Calculated properties

We ran r²SCAN ΔSCF on HSE06 geometries on an O atom (bonded to 1 H at 0.98 Å and 2 Si at 1.77 to 1.78 Å; bonded to the added H; 5.8 Å into the amorphous SiO2 from the interface) at interstitial H (charge +1; 5.7 Å into the amorphous SiO2 from the interface) in a stack of amorphous SiO2 with an amorphous HfO2 overlayer (remark: atoms' shifts narrowly missed their lab check; one small model of the interface) and found that its core-level O 1s binding-energy shift (relative to the same atom without the defect) is 3.67 eV. When one H2O molecule in amorphous HfAl2O5 network (at rest in the lowest-energy site of one cell, centered 2.26 Å from the nearest atom of the pristine glass, shortest contact H–O 1.36 Å) is calculated with r²SCAN+rVV10 (remark: a learned potential made the glass; for the intact gas, which may also react with the glass), the harmonic wavenumber of the guest with the glass held still (highest mode) is 3280 cm-1, the harmonic wavenumber of the guest with the glass held still (2nd highest mode) is 1720 cm-1, the harmonic wavenumber of the guest with the glass held still (3rd highest mode) is 1270 cm-1, the harmonic wavenumber of the guest with the glass held still (4th highest mode) is 1230 cm-1, the harmonic wavenumber of the guest with the glass held still (5th highest mode) is 1080 cm-1 and the harmonic wavenumber of the guest with the glass held still (6th highest mode) is 850 cm-1. When cyclic CH(CH2CH3)CH2CH2CH2CH2 adsorbed on the Ru(10-11) surface is calculated with rev-vdW-DF2 (remark: this method missed its lab check on binding energies), the harmonic free energy of adsorption at 10 Pa (200 °C) is 0.28 eV, the harmonic free energy of adsorption at 10 Pa (300 °C) is 0.54 eV and the harmonic free energy of adsorption at 10 Pa (400 °C) is 0.79 eV. We ran DD-PBE0 on N on O's site in amorphous InGaZnO4 (Fermi level at the conduction band minimum, against ½N2 and ½O2) (remark: a learned potential made the glass; not checked against measurements, and a related check on crystals missed; a single hole may be bound too weakly) and found that its standard deviation over sites of the formation energy (charge 0) is 0.22 eV. When the reaction MoCl5(g) + 5 Zn(C2H5)2(g) → Mo(s) + 5 Zn(C2H5)Cl(g) + 5 C2H4(g) + 5/2 H2(g) is calculated with ωB97M-V with measured sublimation enthalpies (remark: this method missed its lab check), the reaction enthalpy at 298 K is -2.43 eV. We ran transition-state theory on optB88-vdW//r²SCAN+rVV10 (no better than guessing on published processes) on the initial uptake of trichloro(cyclopentadienyl)hafnium after the inhibitor (dimethylamino)trimethylsilane (100 Pa; a layer with a one-molecule gap in each cell wherever it stays) on clean Cu(111) compared with amorphous HfO2 with an OH density of 6.7 nm⁻² (under 10 Pa of precursor) (remark: r2SCAN+rVV10 missed its lab check on sticking probabilities; first steps on ideal surfaces, not a film's selectivity; one patch of a glass that a learned potential made; the limits are for a further step that takes 1 s or no time; this approach missed its lab check on selectivity; uptake on HfO2 is rough) and found that its lower limit of log10 of the uptake rate on Cu(111) over that on HfO2 (150 °C) is -8.9, its lower limit of log10 of the uptake rate on Cu(111) over that on HfO2 (250 °C) is -7.3, its upper limit of log10 of the uptake rate on Cu(111) over that on HfO2 (150 °C) is 2.4 and its upper limit of log10 of the uptake rate on Cu(111) over that on HfO2 (250 °C) is 3.0. We ran r²SCAN+rVV10 on the 12-formula-unit anatase TiO2 cell containing 2 Y_Ti and 1 oxygen vacancy (V_O) (most stable of the configurations tested, unstressed, P1 space group) (remark: not checked against measurements) and found that its mean bond length of Ti is 1.923 Å, its effective coordination number of Ti is 5.4, its mean bond length of Y is 2.210 Å and its effective coordination number of Y is 5.8. When interstitial H in amorphous In-Ga-Zn oxide (In:Ga:Zn = 1:4:1) (mean over 6 sites with 1 Ga around the site, Fermi level at the conduction band minimum, against ½H2) is calculated with HSE06 (remark: a learned potential made the glass; not checked against measurements), the formation energy (charge -1, counting only the hydride at -1) is 0.56 eV. We ran r²SCAN+rVV10//rev-vdW-DF2 on D023 HfAl3 [I4/mmm] (remark: not checked against measurements) and found that its harmonic free energy of formation at 200 °C is -0.414 eV/atom, its harmonic free energy of formation at 300 °C is -0.408 eV/atom and its harmonic free energy of formation at 400 °C is -0.403 eV/atom. We ran transition-state theory on optB88-vdW//r²SCAN+rVV10 on MoF6 adsorbed on a full inhibitor layer of (dimethylamino)trimethylsilane (bound by SiMe3(NMe2) + H* → SiC3H9* + C2H7N; 2.8 per nm²), less one molecule per cell, on a-SiO2 slab with 4.1 surface OH per nm² (1.45 nm² surface unit cell) (remark: not checked against measurements; one patch of a glass that a learned potential made; the slab has a lower form; with estimated vibrations) and found that its log10 of the rate constant of molecular desorption in s⁻¹ (250 °C) is 11.7, its log10 of the rate constant of molecular desorption in s⁻¹ (400 °C) is 12.5 and its log10 of the rate constant of molecular desorption in s⁻¹ (550 °C) is 13.0. We ran rev-vdW-DF2//r²SCAN+rVV10 on RuO4 adsorbed on a full inhibitor layer of butanal (bound by butanal → C4H8O*; 0.9 per nm²) on amorphous Si3N4 with 4.3 NH2 and 4.3 NH per nm² (1.16 nm² cell) (remark: not checked against measurements; one patch of a glass that a learned potential made; the slab has a lower form) and found that its molecular adsorption energy (negative if bound) is -0.62 eV. We ran r²SCAN+rVV10 on rescaled rev-vdW-DF2 geometries on Sc in place of one Si atom in the top plane of the Si-terminated CoSi2(111) surface (remark: the same calculation in rev-vdW-DF2 missed its lab check on pure metals; the thin clean slab is slightly more stable with its upper planes slid) and found that its substitution energy (Sc taken from solid Sc, Si returned to solid Si) is -0.46 eV and its segregation energy (from the like site 6.1 Å deep, negative if this site is favored) is -1.10 eV. When C substituting for one Si atom at a depth of 4.2 Å in Si-terminated TaSi2(10-12) is calculated with rev-vdW-DF2 (remark: this method missed its lab check on pure metals), the substitution energy (C taken from gaseous CH4 minus 2 H2, Si returned to solid Si) is 4.09 eV. We ran r²SCAN+rVV10//rev-vdW-DF2 on the reaction Al(CH3CH(CH2)CH3)2(Me-amd)* → Al(CH3CH(CH2)CH3)2* + Me-amd* on Al-terminated θ-CuAl2(001) (Me-amd: N,N'-dimethylacetamidinate) (remark: this method puts whole depositions too far uphill) and found that its reaction energy (each species adsorbed separately) is 0.37 eV. When a neutral C monovacancy (VC) in WC [P-6m2] (referenced to elemental C) is calculated with r²SCAN (remark: not checked against measurements), the formation energy is 2.55 eV. When the electron-attachment-induced fragmentation of vapor-phase CoF3 into CoF2⁻ and neutral F is calculated with PBE0-D3(BJ)//ωB97X-D3(BJ) (remark: not checked against measurements), the thermochemical threshold energy at 0 K is 1.16 eV. When oxygen-deficient Al-doped rutile TiO2 (2 Ti-site Al and 1 O vacancy in 8 f.u.) (epitaxial (001) film at a biaxial strain of +1%, most stable of the arrangements tested, Cm phase, in the ideal rutile frame with a ≤ b) is calculated with LDA (remark: the same calculation in r2SCAN+rVV10 missed its lab check; r2SCAN+rVV10 missed a lab check of how strain shifts anatase's soft mode; undoped rutile TiO2 comes out much too soft), the soft-mode frequency along a is 260 cm-1, the soft-mode frequency along b is 260 cm-1, the soft-mode frequency along c is 131 cm-1, the soft-mode share of the ionic permittivity along a is 0.12, the soft-mode share of the ionic permittivity along b is 0.12 and the soft-mode share of the ionic permittivity along c is 0.22. When an interstitial Zn atom (Zn_i) in MgO [Fm-3m] is calculated with r²SCAN with HSE06 band edges (remark: a lower state may be missing), the zero phonon line (hole capture at charge +1) is 4.99 eV, the relaxation energy (hole capture at charge +1) is 1.79 eV, the mean phonon energy (hole capture at charge +1) is 56 meV, the classical barrier to nonradiative capture (hole capture at charge +1) is 1.43 eV and the emission width at 300 K (hole capture at charge +1) is 0.84 eV. We ran DD-r²SCAN on As on Si's site next to a vacancy of Si in diamond cubic Si [Fd-3m] (in its lowest form at each charge) (remark: the spin is unsure) and found that its relaxation volume (charge -1, Fermi level at the valence band top) is -21.1 Å³, its relaxation volume (charge -1, Fermi level at the conduction band bottom) is -18.4 Å³, its slope of the formation energy with tensile biaxial strain in the (001) plane (charge -1, Fermi level at the valence band top, minimum over orientations) is 72 meV/%, its slope of the formation energy with tensile biaxial strain in the (001) plane (charge -1, Fermi level at the valence band top, maximum over orientations) is 211 meV/%, its slope of the formation energy with tensile strain under uniaxial stress along [110] (charge -1, Fermi level at the valence band top, minimum over orientations) is 8 meV/% and its slope of the formation energy with tensile strain under uniaxial stress along [110] (charge -1, Fermi level at the valence band top, maximum over orientations) is 190 meV/%. We ran PBE0-D3(BJ) on r²SCAN+rVV10 geometries on the reaction Si-O + CH3OH → Si-OCH3 + H-O of one molecule with one Si-O bond in organosilica glass (SiCOH) with Si:CH3 = 3:2 (model composition Si27C18O45H54) (lowest value found among bonds of this type) (remark: barely checked against measurements; the glass is a bond-switching model; probably about 0.2 eV too low, to judge by coupled cluster on molecules) and found that its transition-state energy (relative to the free gas and the empty glass) is 0.80 eV. We ran LAK on r²SCAN geometries on a Ga atom (bonded to 4 O; 3.39 Å from the defect) at interstitial H (charge -1; as H on metal; nearest metals Zn at 1.6 Å, Zn at 1.8 Å, Zn at 2.8 Å, Zn at 3.2 Å and Ga at 3.3 Å) in amorphous GaZnO_x (Ga/Zn = 1/2) (remark: such values missed their lab check; a learned potential made the glass; usually not the lowest form at this charge; includes a lasting rearrangement of the glass) and found that its quadrupole coupling C_Q of ⁷¹Ga is 20.0 MHz. We ran PBE0-D3(BJ)//ωB97X-D3(BJ) on the gas-phase dissociative ionization e⁻ + Ru(allyl)Br(CO) → RuBr(CO) + allyl⁺ + 2 e⁻ (remark: not checked against measurements; a ground state's spin is unsure) and found that its thermochemical threshold energy at 0 K is 11.38 eV. When the reaction 1/2 F2(g) → F(surface) on Ir(111) + 5.2 F/nm² (adsorbed on the bare surface) (surface unit cell of 0.76 nm²) is calculated with r²SCAN+rVV10 (remark: this method missed its lab check), the mean reaction energy (from zero up to this coverage) is -2.64 eV and the mean reaction energy (from 3.9 per nm² up to this coverage) is -2.61 eV. When one impact of a neutral 15 eV He atom on bare (100) face of W (incident along the normal, on a line that passes 1.27 Å from W at the top and 1.01 Å from W 1.5 Å below the top, slab at 0 K) is calculated with r²SCAN molecular dynamics (remark: not checked against measurements; one trajectory, not a mean), the kinetic energy of the reflected He is 13.74 eV, the share of its energy that the reflected He keeps is 91.6 %, the exit angle of the reflected He (from the normal) is 19 degrees and the scattering angle of the reflected He (from its incident direction) is 161 degrees.